Computed values

r2SCANh gives LiAsO3 (Pnna) a calculated band-gap energy of 4.42 eV. DFT-r2SCAN gives tetragonal KNi2Sn2 (I4/mmm, no. 139) a density of 5.71 g cm⁻³, an energy relative to the most stable decomposition products of 201 meV/atom, an E_coh per atom of 3.39 eV per atom and a total density of states (TDOS) at EF of 0.71 per eV per atom.